Computed values

formula	space group	theory	remark	result
Mg₂Zn₃O₅	R3m, rhombohedral	MACE-MPA-0 (machine-learned potential)	-	elastic modulus C44 38.21 GPa; Hill-averaged Poisson ratio 0.339; longitudinal wave speed c_L in a polycrystal 6.474 km s⁻¹; v_t (polycrystal) 3.198 km s⁻¹; Θ_D (elastic) 462.7 K
TiMoNiAl	F4̄3m, cubic	HSE06	-	elastic modulus C44 50.92 GPa; Hill-averaged Poisson ratio 0.354; longitudinal wave speed c_L in a polycrystal 5.996 km s⁻¹; v_t (polycrystal) 2.849 km s⁻¹; Θ_D (elastic) 396.9 K
ZnSiS₃	R3̄, rhombohedral	SevenNet-l3i5 (machine-learned potential)	-	elastic modulus C44 1.62 GPa; Hill-averaged Poisson ratio 0.301
WMoPd4	P4/mmm	EAM (force field)	-	elastic modulus C44 50.52 GPa; Hill-averaged Poisson ratio 0.404; longitudinal wave speed c_L in a polycrystal 3.882 km s⁻¹; v_t (polycrystal) 1.561 km s⁻¹; Θ_D (elastic) 209.1 K
SnSi₃O₈	P4̄, tetragonal	SevenNet-l3i5+D3(BJ) (machine-learned potential)	doubtful: the cell is unstable against strain in DFT	elastic modulus C44 4.23 GPa; Hill-averaged Poisson ratio 0.277
GaAl₅N₅P	R3, rhombohedral	PET-OMAD-S (machine-learned potential)	-	elastic modulus C44 78.05 GPa; Hill-averaged Poisson ratio 0.266; empirically estimated Vickers hardness 13.49 GPa; longitudinal wave speed c_L in a polycrystal 8.910 km s⁻¹; v_t (polycrystal) 5.029 km s⁻¹; Θ_D (elastic) 728.0 K
Hf₂TlN	P6₃/mmc, hexagonal	PET-OMat-S (machine-learned potential)	-	elastic modulus C44 72.17 GPa; Hill-averaged Poisson ratio 0.288; longitudinal wave speed c_L in a polycrystal 4.035 km s⁻¹; v_t (polycrystal) 2.200 km s⁻¹; Θ_D (elastic) 282.9 K
La₂ScInN₄	P4/mmm, tetragonal	PBEsol	-	elastic modulus C44 83.80 GPa; Hill-averaged Poisson ratio 0.289; longitudinal wave speed c_L in a polycrystal 5.965 km s⁻¹; v_t (polycrystal) 3.250 km s⁻¹; Θ_D (elastic) 433.6 K
HfNbO4	I41md	PET-OMat-S (machine-learned potential)	-	elastic modulus C44 79.56 GPa; Hill-averaged Poisson ratio 0.327; longitudinal wave speed c_L in a polycrystal 6.550 km s⁻¹; v_t (polycrystal) 3.320 km s⁻¹; Θ_D (elastic) 476.5 K
AgCo2Al3	P4/mmm	PET-OMat-S (machine-learned potential)	-	elastic modulus C44 71.81 GPa; Hill-averaged Poisson ratio 0.288; longitudinal wave speed c_L in a polycrystal 5.794 km s⁻¹; v_t (polycrystal) 3.163 km s⁻¹; Θ_D (elastic) 443.6 K
MgPtCuGa	F4̄3m, cubic	HSE06	-	elastic modulus C44 72.99 GPa; Hill-averaged Poisson ratio 0.373
CsCdP	P6₃/mmc, hexagonal	PET-OMAD-S (machine-learned potential)	-	elastic modulus C44 12.67 GPa; Hill-averaged Poisson ratio 0.253; longitudinal wave speed c_L in a polycrystal 3.121 km s⁻¹; v_t (polycrystal) 1.794 km s⁻¹; Θ_D (elastic) 187.2 K
ScAsSe	I4/mmm	r2SCAN	-	elastic modulus C44 38.28 GPa; Hill-averaged Poisson ratio 0.259; longitudinal wave speed c_L in a polycrystal 5.318 km s⁻¹; v_t (polycrystal) 3.032 km s⁻¹; Θ_D (elastic) 371.7 K
chalcopyrite ZnSiN₂	-	PET-OMat-S (machine-learned potential)	-	elastic modulus C44 163.5 GPa; Hill-averaged Poisson ratio 0.248; longitudinal wave speed c_L in a polycrystal 8.451 km s⁻¹; v_t (polycrystal) 4.893 km s⁻¹; Θ_D (elastic) 737.8 K
CdHg₄Te₅	I4̄m2, tetragonal	PBEsol	-	elastic modulus C44 20.27 GPa; Hill-averaged Poisson ratio 0.349; longitudinal wave speed c_L in a polycrystal 2.841 km s⁻¹; v_t (polycrystal) 1.367 km s⁻¹; Θ_D (elastic) 140.6 K
Ta₂WMo	P4mm, tetragonal	EAM (force field)	-	elastic modulus C44 109.0 GPa; Hill-averaged Poisson ratio 0.319; longitudinal wave speed c_L in a polycrystal 4.760 km s⁻¹; v_t (polycrystal) 2.457 km s⁻¹; Θ_D (elastic) 320.0 K
CoPt2NiSi2	R3m	SevenNet-0 (machine-learned potential)	doubtful: it relaxed to a cell whose proportions differ from the given one's by over 8%	elastic modulus C44 9.27 GPa; Hill-averaged Poisson ratio 0.439; longitudinal wave speed c_L in a polycrystal 4.209 km s⁻¹; v_t (polycrystal) 1.383 km s⁻¹; Θ_D (elastic) 194.9 K
ZrRh₂Cu	Fm3̄m, cubic	HSE06	-	elastic modulus C44 91.91 GPa; Hill-averaged Poisson ratio 0.358
V₄InSnC₂	P6̄m2, hexagonal	PET-MAD-S 1.6 (machine-learned potential)	-	elastic modulus C44 95.01 GPa; Hill-averaged Poisson ratio 0.255; longitudinal wave speed c_L in a polycrystal 5.922 km s⁻¹; v_t (polycrystal) 3.397 km s⁻¹; Θ_D (elastic) 473.3 K
MgHgS₂	R3m, rhombohedral	PET-OMAD-S+D3(BJ) (machine-learned potential)	-	elastic modulus C44 12.76 GPa; Hill-averaged Poisson ratio 0.395; longitudinal wave speed c_L in a polycrystal 3.927 km s⁻¹; v_t (polycrystal) 1.637 km s⁻¹; Θ_D (elastic) 193.4 K
TlNaAg₂Se₂	P3̄m1, trigonal	PET-MAD-S 1.6 (machine-learned potential)	-	elastic modulus C44 12.24 GPa; Hill-averaged Poisson ratio 0.328; longitudinal wave speed c_L in a polycrystal 2.814 km s⁻¹; v_t (polycrystal) 1.423 km s⁻¹; Θ_D (elastic) 163.6 K
chalcopyrite CdSiAs₂	-	PBEsol	-	elastic modulus C44 43.83 GPa; max. Γ phonon freq. (computed cell) 381.4 1/cm; Hill-averaged Poisson ratio 0.294; longitudinal wave speed c_L in a polycrystal 4.667 km s⁻¹; v_t (polycrystal) 2.522 km s⁻¹; Θ_D (elastic) 291.5 K
MgBePH	P3m1, trigonal	PBEsol	-	elastic modulus C44 42.69 GPa; Hill-averaged Poisson ratio 0.234; longitudinal wave speed c_L in a polycrystal 7.686 km s⁻¹; v_t (polycrystal) 4.529 km s⁻¹; Θ_D (elastic) 656.8 K
YSc₂GaN	P4/mmm, tetragonal	SevenNet-l3i5 (machine-learned potential)	-	elastic modulus C44 38.90 GPa; Hill-averaged Poisson ratio 0.277; longitudinal wave speed c_L in a polycrystal 5.987 km s⁻¹; v_t (polycrystal) 3.324 km s⁻¹; Θ_D (elastic) 415.3 K